Formula & Space group & System & Theory & Remark & Result \\
\hline
In3AlP2Sb2 & Cm, no. 8 & - & SevenNet-0 (machine-learned potential) & - & bulk modulus B 46 GPa \\
Hf6NiPt & Pm-3, no. 200 & - & PET-OMat-S (machine-learned potential) & - & lowest q = 0 optical phonon frequency ν_opt (minus sign if imaginary) 55.26 cm⁻¹ \\
Sc2AsPO6 & R3m, no. 160 & - & HSE & - & volume 14.5 Å³/atom \\
Fe5Co2Pt & F222 & on the lattice of Fe5Co2Ni & GGA-PBEsol & - & mean nearest-neighbour distance 2.423 Å; mean distance d_avg of the 12 nearest atoms from the Pt site 2.510 Å \\
Co3PtPd & R3m, no. 160 & spins alternating (11-20) planes & GGA-PBEsol & - & volume 12.4 Å³/atom \\
Ba4SnGe3O12 & P1, no. 1 & +2% biaxial strain in the (001) plane & GGA-PBEsol & - & m_e* 0.52 m₀ \\
CdScPS & R3m, no. 160 & - & GGA-PBEsol & - & bulk modulus B 63 GPa \\
AuAg & R-3m, no. 166 & - & GGA-PBEsol & - & DOS within ~0.2 eV of E_F 0.276 states/eV per atom; ⟨v_F⟩ 13.26 10⁵ m/s; Voigt–Reuss–Hill shear modulus 32.21 GPa; Hill-averaged Young's modulus 90.06 GPa; ΔE (vs. I41/amd phase) 10.71 meV per atom; Poisson's ratio from the Hill-averaged bulk and shear moduli 0.398 \\
IrCuC4 & Cmmm, no. 65 & - & N12 & - & volume 10.7 Å³/atom \\
ordered Hg0.4Cd0.6S & R3m, no. 160 & - & GGA-PBEsol & - & calculated band-gap energy 0.22 eV \\
Ag4Tl4S6TeSe & P1, no. 1 & +3.6% uniaxial strain along [001], other dimensions held & GGA-PBEsol & - & mean nearest-neighbour distance 2.561 Å; minimum first-shell coordination distance d_min of Se 2.650 Å; distance from Se to its farthest first-shell neighbor 2.709 Å \\
ZrTiTa2Hf4Ge4 & Pmm2, no. 25 & - & MACE-MPA-0 (machine-learned potential) & - & Voigt–Reuss–Hill shear modulus 47.60 GPa; Hill-averaged Young's modulus 128.2 GPa; Poisson's ratio from the Hill-averaged bulk and shear moduli 0.347; polycrystalline longitudinal sound velocity 4.246 km s⁻¹; S-wave velocity of the polycrystalline material 2.056 km s⁻¹; Debye temperature from elastic constants 260.1 K \\
VNiAs & Pnma, no. 62 & - & r²SCAN & - & volume 12.8 Å³/atom \\
Co2PdFe4 & I4mm, no. 107 & +1.6% biaxial strain in the (110) plane & HSE & - & DOS within ~0.2 eV of E_F 0.303 states/eV per atom; electron spin polarization in an energy window around E_F -31.21 %; maximum spin magnetic moment on a single atom 3.342 Bohr magnetons \\
BiSbTe3 & C2/m & - & HSE & doubtful: it includes the strain energy of another functional's geometry & ΔE_f 0.02 eV atom⁻¹ \\
NaBeSb & P4/nmm, no. 129 & - & GGA-PBEsol & - & orientationally averaged effective hole mass (harmonic average) 0.225 m₀ \\